Simulation summary

- Y2ZrO5 (Pnma): G0W0 from r²SCAN calculated Eg (G0W0) 5.21 eV
- BiNiO(AsO4) (P-1): r²SCAN+U bulk modulus B0 76 GPa